First-principles data

At the r2SCAN with a full core hole level, an O atom (neighbours Ga at 1.88 Å (which has 5 O), Ga at 1.89 Å (4 O), In at 2.09 Å (6 O), Zn at 2.27 Å (5 O)) in amorphous oxide with a metal composition of In:Ga:Zn = 2:3:1 (melt-quench model no. 8, without defects, 1 eV smearing, energy calibration from the experimental ZnO peak position) (remark: not checked against measurements; a learned potential made the glass) shows an O K-edge absorption cross section at the 1st of 3 peaks of 1.03 Mb, an oxygen K-edge photoabsorption cross section at peak 2 of 3 of 0.97 Mb and a σ_abs at the 3rd of 3 O K-edge peaks of 0.43 Mb.

At the r2SCAN with half a core hole level, an O atom (neighbours Zn at 1.87 Å (which has 4 O), Zn at 1.91 Å (4 O), Zn at 2.01 Å (4 O), Zn at 2.02 Å (4 O)) in amorphous oxide of Ga and Zn in the atomic ratio 1:5 (melt-quench model no. 6, without defects, 1 eV smearing, energy calibration from the experimental ZnO peak position) (remark: not checked against measurements; a learned potential made the glass) shows an O K-edge absorption cross section at the 1st of 3 peaks of 1.29 Mb, an oxygen K-edge photoabsorption cross section at peak 2 of 3 of 0.64 Mb and a σ_abs at the 3rd of 3 O K-edge peaks of 0.62 Mb.

At the r2SCAN with a full core hole level, an O atom (neighbours Zn at 1.83 Å (which has 3 O), Ga at 1.86 Å (4 O), Ga at 1.91 Å (4 O); 3.4 Å from the defect) at an O vacancy (charge +2; the missing O was bonded to 2 In and 2 Zn; nearest metals Zn at 1.8 Å, In at 2.3 Å, In at 2.3 Å, Zn at 2.8 Å and Ga at 3.3 Å) in amorphous oxide with a metal composition of In:Ga:Zn = 1:1:2 (broadened by 1 eV, energy scale aligned to the experimental peak of ZnO) (remark: not checked against measurements; a learned potential made the glass) shows an O K-edge absorption cross section at the 1st of 2 peaks of 1.24 Mb and an oxygen K-edge photoabsorption cross section at peak 2 of 2 of 0.99 Mb.

According to LAK with a full core hole on r2SCAN geometries, an O atom (neighbours Zn at 2.00 Å (which has 4 O), In at 2.10 Å (6 O), In at 2.22 Å (6 O), In at 2.22 Å (6 O)) in InGaZnO4 quenched into the amorphous state at 270 K ps⁻¹ (melt-quench model no. 6, without defects, 1 eV smearing, energy calibration from the experimental ZnO peak position) (remark: not checked against measurements; a learned potential made the glass) has an O K-edge absorption cross section at the 1st of 2 peaks of 1.35 Mb and an oxygen K-edge photoabsorption cross section at peak 2 of 2 of 0.78 Mb.

At the LAK with a full core hole on r2SCAN geometries level, an O atom (neighbours Ga at 1.80 Å (which has 4 O), Zn at 1.91 Å (4 O), Zn at 1.91 Å (4 O); 3.32 Å from the defect) at an O vacancy (charge +2; the missing O was bonded to 1 Ga and 2 Zn; nearest metals Zn at 2.5 Å, Zn at 2.5 Å, Ga at 2.8 Å, Ga at 3.1 Å and Ga at 3.4 Å) in amorphous oxide of Ga and Zn in the atomic ratio 1:1 (broadened by 1 eV, energy scale aligned to the experimental peak of ZnO) (remark: not checked against measurements; a learned potential made the glass; includes a lasting rearrangement of the glass) shows an O K-edge absorption cross section at the 1st of 3 peaks of 1.16 Mb, an oxygen K-edge photoabsorption cross section at peak 2 of 3 of 0.82 Mb and a σ_abs at the 3rd of 3 O K-edge peaks of 0.37 Mb.

At the r2SCAN with half a core hole level, an O atom (neighbours Ga at 1.91 Å (which has 4 O), Ga at 1.98 Å (5 O), In at 2.28 Å (6 O), In at 2.32 Å (6 O)) in amorphous In-Ga oxide (In:Ga = 2:1) (defect-free, quenched sample 7, 1 eV broadening, energy scale calibrated to ZnO's measured peak) (remark: not checked against measurements; a learned potential made the glass) shows an O K-edge absorption cross section at the 1st of 3 peaks of 1.35 Mb, an oxygen K-edge photoabsorption cross section at peak 2 of 3 of 0.98 Mb and a σ_abs at the 3rd of 3 O K-edge peaks of 1.06 Mb.

At the LAK with a full core hole on r2SCAN geometries level, an O atom (of a hydroxyl; neighbours Ga at 1.88 Å (which has 4 O), In at 2.14 Å (5 O); H at 1.007 Å; 1.01 Å from the defect) at interstitial H (charge +1; as a hydroxyl; nearest metals Ga at 2.4 Å, In at 2.7 Å, In at 2.7 Å, Ga at 3.0 Å and Zn at 3.3 Å) in amorphous oxide with a metal composition of In:Ga:Zn = 1:3:2 (broadened by 1 eV, energy scale aligned to the experimental peak of ZnO) (remark: not checked against measurements; a learned potential made the glass) shows an O K-edge absorption cross section at the 1st of 3 peaks of 0.69 Mb, an oxygen K-edge photoabsorption cross section at peak 2 of 3 of 0.94 Mb and a σ_abs at the 3rd of 3 O K-edge peaks of 1.45 Mb.

According to r2SCAN with half a core hole, an O atom (neighbours Ga at 1.83 Å (which has 4 O), Ga at 1.85 Å (4 O), Zn at 2.36 Å (5 O)) in amorphous oxide with a metal composition of In:Ga:Zn = 1:3:6 (melt-quench model no. 5, without defects, 1 eV smearing, energy calibration from the experimental ZnO peak position) (remark: not checked against measurements; a learned potential made the glass) has an O K-edge absorption cross section at the 1st of 4 peaks of 1.24 Mb, an oxygen K-edge photoabsorption cross section at peak 2 of 4 of 1.25 Mb, a σ_abs at the 3rd of 4 O K-edge peaks of 0.66 Mb and an O K-edge absorption cross section at the 4th of 4 peaks of 0.47 Mb.

At the r2SCAN with half a core hole level, an O atom (neighbours Ga at 1.83 Å (which has 5 O), Ga at 1.93 Å (5 O), In at 2.16 Å (6 O)) in amorphous oxide of In and Ga in the atomic ratio 1:2 (melt-quench model no. 6, without defects, 1 eV smearing, energy calibration from the experimental ZnO peak position) (remark: not checked against measurements; a learned potential made the glass) shows an O K-edge absorption cross section at the 1st of 3 peaks of 1.11 Mb, an oxygen K-edge photoabsorption cross section at peak 2 of 3 of 1.03 Mb and a σ_abs at the 3rd of 3 O K-edge peaks of 0.52 Mb.

At the r2SCAN with a full core hole level, an O atom (neighbours Ga at 1.87 Å (which has 4 O), Zn at 2.19 Å (4 O), In at 2.31 Å (5 O), In at 2.35 Å (5 O); 2.79 Å from the defect) at an O vacancy (charge +2; the missing O was bonded to 3 In and 1 Zn; nearest metals In at 2.4 Å, In at 2.4 Å, In at 2.4 Å, Zn at 2.9 Å and In at 3.2 Å) in amorphous oxide with a metal composition of In:Ga:Zn = 3:1:2 (broadened by 1 eV, energy scale aligned to the experimental peak of ZnO) (remark: not checked against measurements; a learned potential made the glass) shows an O K-edge absorption cross section at the 1st of 3 peaks of 1.08 Mb, an oxygen K-edge photoabsorption cross section at peak 2 of 3 of 0.49 Mb and a σ_abs at the 3rd of 3 O K-edge peaks of 0.50 Mb.

According to r2SCAN with half a core hole, an O atom (neighbours Zn at 1.90 Å (which has 5 O), Zn at 1.99 Å (5 O), In at 2.12 Å (6 O), In at 2.27 Å (5 O)) in amorphous oxide of In and Zn in the atomic ratio 1:2 (melt-quench model no. 7, without defects, 1 eV smearing, energy calibration from the experimental ZnO peak position) (remark: not checked against measurements; a learned potential made the glass) has an O K-edge absorption cross section at the 1st of 4 peaks of 0.99 Mb, an oxygen K-edge photoabsorption cross section at peak 2 of 4 of 1.04 Mb, a σ_abs at the 3rd of 4 O K-edge peaks of 0.62 Mb and an O K-edge absorption cross section at the 4th of 4 peaks of 0.52 Mb.

At the r2SCAN with a full core hole level, an O atom (neighbours Zn at 2.00 Å (which has 4 O), Zn at 2.00 Å (5 O), In at 2.08 Å (5 O), Ga at 2.15 Å (5 O)) in amorphous In-Ga-Zn oxide (In:Ga:Zn = 1:1:4) (defect-free, quenched sample 6, 1 eV broadening, energy scale calibrated to ZnO's measured peak) (remark: not checked against measurements; a learned potential made the glass) shows an O K-edge absorption cross section at the 1st of 2 peaks of 0.99 Mb and an oxygen K-edge photoabsorption cross section at peak 2 of 2 of 0.60 Mb.

At the r2SCAN with a full core hole level, an O atom (neighbours Zn at 1.91 Å (which has 4 O), Zn at 2.04 Å (5 O), In at 2.11 Å (5 O), In at 2.24 Å (6 O)) in amorphous oxide with a metal composition of In:Ga:Zn = 3:1:1 (melt-quench model no. 8, without defects, 1 eV smearing, energy calibration from the experimental ZnO peak position) (remark: not checked against measurements; a learned potential made the glass) shows an O K-edge absorption cross section at the 1st of 3 peaks of 1.04 Mb, an oxygen K-edge photoabsorption cross section at peak 2 of 3 of 0.62 Mb and a σ_abs at the 3rd of 3 O K-edge peaks of 0.40 Mb.

According to r2SCAN with half a core hole, an O atom (neighbours In at 2.06 Å (which has 5 O), In at 2.09 Å (6 O), In at 2.09 Å (6 O); 2.95 Å from the defect) at an O vacancy (charge 0; the missing O was bonded to 4 In; nearest metals In at 1.7 Å, In at 2.0 Å, In at 2.5 Å, In at 2.9 Å and Zn at 3.7 Å) in amorphous In-Ga-Zn oxide (In:Ga:Zn = 10:1:1) (1 eV broadening, energy scale calibrated to ZnO's measured peak) (remark: not checked against measurements; a learned potential made the glass) has an O K-edge absorption cross section at the 1st of 3 peaks of 0.98 Mb, an oxygen K-edge photoabsorption cross section at peak 2 of 3 of 1.04 Mb and a σ_abs at the 3rd of 3 O K-edge peaks of 0.62 Mb.

At the LAK with a full core hole on r2SCAN geometries level, an O atom (neighbours Ga at 1.79 Å (which has 4 O), Ga at 1.96 Å (5 O), Zn at 1.97 Å (4 O)) in amorphous oxide of Ga and Zn in the atomic ratio 5:1 (melt-quench model no. 8, without defects, 1 eV smearing, energy calibration from the experimental ZnO peak position) (remark: not checked against measurements; a learned potential made the glass) shows an O K-edge absorption cross section at the 1st of 2 peaks of 1.11 Mb and an oxygen K-edge photoabsorption cross section at peak 2 of 2 of 0.76 Mb.

According to r2SCAN with half a core hole, an O atom (neighbours Ga at 1.91 Å (which has 4 O), Ga at 1.92 Å (4 O), In at 2.28 Å (5 O), In at 2.38 Å (6 O)) in amorphous oxide with a metal composition of In:Ga:Zn = 1:2:1 (melt-quench model no. 5, without defects, 1 eV smearing, energy calibration from the experimental ZnO peak position) (remark: not checked against measurements; a learned potential made the glass) has an O K-edge absorption cross section at the 1st of 4 peaks of 0.97 Mb, an oxygen K-edge photoabsorption cross section at peak 2 of 4 of 1.06 Mb, a σ_abs at the 3rd of 4 O K-edge peaks of 1.04 Mb and an O K-edge absorption cross section at the 4th of 4 peaks of 0.44 Mb.

At the r2SCAN with half a core hole level, an O atom (of a hydroxyl; neighbours Zn at 2.04 Å (which has 4 O), Zn at 2.22 Å (5 O), In at 2.52 Å (6 O); H at 0.970 Å; 0.97 Å from the defect) at interstitial H (charge +1; as a hydroxyl; nearest metals Zn at 2.4 Å, Ga at 2.6 Å, Zn at 2.6 Å, Zn at 2.7 Å and In at 2.8 Å) in amorphous oxide with a metal composition of In:Ga:Zn = 5:1:6 (broadened by 1 eV, energy scale aligned to the experimental peak of ZnO) (remark: not checked against measurements; a learned potential made the glass) shows an O K-edge XANES peak cross-section (only peak) of 1.38 Mb.

At the r2SCAN with half a core hole level, an O atom (neighbours Zn at 1.89 Å (which has 3 O), Zn at 1.95 Å (4 O), Zn at 1.97 Å (5 O), In at 2.14 Å (5 O); 2.17 Å from the defect) at an O vacancy (charge 0; the missing O was bonded to 1 In and 3 Zn; nearest metals In at 1.7 Å, Zn at 1.8 Å, Zn at 2.1 Å, Zn at 2.5 Å and In at 3.3 Å) in amorphous oxide of In and Zn in the atomic ratio 1:3 (broadened by 1 eV, energy scale aligned to the experimental peak of ZnO) (remark: not checked against measurements; a learned potential made the glass; it may ionize in a larger cell) shows an O K-edge absorption cross section at the 1st of 3 peaks of 0.93 Mb, an oxygen K-edge photoabsorption cross section at peak 2 of 3 of 0.76 Mb and a σ_abs at the 3rd of 3 O K-edge peaks of 0.84 Mb.

According to LAK with a full core hole on r2SCAN geometries, an O atom (of a hydroxyl; neighbours Ga at 1.86 Å (which has 4 O), Zn at 2.02 Å (5 O); H at 0.969 Å; 0.97 Å from the defect) at interstitial H (charge +1; as a hydroxyl; nearest metals Ga at 2.3 Å, Zn at 2.5 Å, Ga at 2.5 Å, Ga at 2.5 Å and Zn at 2.8 Å) in amorphous oxide with a metal composition of In:Ga:Zn = 1:4:1 (broadened by 1 eV, energy scale aligned to the experimental peak of ZnO) (remark: not checked against measurements; a learned potential made the glass) has an O K-edge absorption cross section at the 1st of 3 peaks of 1.65 Mb, an oxygen K-edge photoabsorption cross section at peak 2 of 3 of 0.73 Mb and a σ_abs at the 3rd of 3 O K-edge peaks of 0.65 Mb.

At the r2SCAN with half a core hole level, an O atom (neighbours Zn at 1.86 Å (which has 3 O), Zn at 1.95 Å (4 O), Zn at 1.96 Å (4 O), Zn at 2.08 Å (4 O)) in amorphous oxide of Ga and Zn in the atomic ratio 1:2 (melt-quench model no. 6, without defects, 1 eV smearing, energy calibration from the experimental ZnO peak position) (remark: not checked against measurements; a learned potential made the glass) shows an O K-edge absorption cross section at the 1st of 3 peaks of 1.26 Mb, an oxygen K-edge photoabsorption cross section at peak 2 of 3 of 0.97 Mb and a σ_abs at the 3rd of 3 O K-edge peaks of 0.55 Mb.

At the r2SCAN with a full core hole level, an O atom (neighbours Ga at 1.85 Å (which has 5 O), Ga at 1.88 Å (5 O), Ga at 1.94 Å (4 O); 2.62 Å from the defect) at an O vacancy (charge 0; the missing O was bonded to 3 Ga; nearest metals Ga at 1.5 Å, Ga at 1.6 Å, Ga at 2.1 Å, Ga at 3.3 Å and Ga at 3.4 Å) in amorphous oxide of In and Ga in the atomic ratio 1:5 (broadened by 1 eV, energy scale aligned to the experimental peak of ZnO) (remark: not checked against measurements; a learned potential made the glass) shows an O K-edge absorption cross section at the 1st of 5 peaks of 0.90 Mb, an oxygen K-edge photoabsorption cross section at peak 2 of 5 of 1.09 Mb, a σ_abs at the 3rd of 5 O K-edge peaks of 0.64 Mb, an O K-edge absorption cross section at the 4th of 5 peaks of 0.58 Mb and an O K-edge absorption cross section at the 5th of 5 peaks of 0.61 Mb.

According to r2SCAN with a full core hole, an O atom (neighbours Ga at 1.91 Å (which has 5 O), In at 2.06 Å (6 O), In at 2.18 Å (6 O), In at 2.32 Å (6 O); 2.36 Å from the defect) at an O vacancy (charge +2; the missing O was bonded to 3 In and 1 Zn; nearest metals In at 2.3 Å, In at 2.3 Å, Zn at 2.5 Å, In at 2.5 Å and Ga at 3.4 Å) in amorphous oxide with a metal composition of In:Ga:Zn = 3:2:1 (broadened by 1 eV, energy scale aligned to the experimental peak of ZnO) (remark: not checked against measurements; a learned potential made the glass; includes a lasting rearrangement of the glass) has an O K-edge absorption cross section at the 1st of 4 peaks of 1.25 Mb, an oxygen K-edge photoabsorption cross section at peak 2 of 4 of 0.60 Mb, a σ_abs at the 3rd of 4 O K-edge peaks of 0.83 Mb and an O K-edge absorption cross section at the 4th of 4 peaks of 0.34 Mb.

According to LAK with a full core hole on r2SCAN geometries, an O atom (of a hydroxyl; neighbours In at 2.07 Å (which has 5 O), In at 2.30 Å (6 O), In at 2.47 Å (6 O); H at 1.010 Å; 1.01 Å from the defect) at interstitial H (charge +1; as a hydroxyl; nearest metals In at 2.6 Å, Zn at 2.6 Å, In at 2.6 Å, In at 2.7 Å and In at 3.2 Å) in amorphous oxide of In and Zn in the atomic ratio 1:1 (broadened by 1 eV, energy scale aligned to the experimental peak of ZnO) (remark: not checked against measurements; a learned potential made the glass) has an O K-edge absorption cross section at the 1st of 3 peaks of 0.82 Mb, an oxygen K-edge photoabsorption cross section at peak 2 of 3 of 1.10 Mb and a σ_abs at the 3rd of 3 O K-edge peaks of 0.83 Mb.

At the r2SCAN with half a core hole level, an O atom (neighbours Zn at 2.06 Å (which has 4 O), In at 2.16 Å (5 O), In at 2.20 Å (6 O), In at 2.22 Å (6 O)) in amorphous oxide with a metal composition of In:Ga:Zn = 2:1:1 (melt-quench model no. 7, without defects, 1 eV smearing, energy calibration from the experimental ZnO peak position) (remark: not checked against measurements; a learned potential made the glass) shows an O K-edge absorption cross section at the 1st of 3 peaks of 0.87 Mb, an oxygen K-edge photoabsorption cross section at peak 2 of 3 of 1.06 Mb and a σ_abs at the 3rd of 3 O K-edge peaks of 0.84 Mb.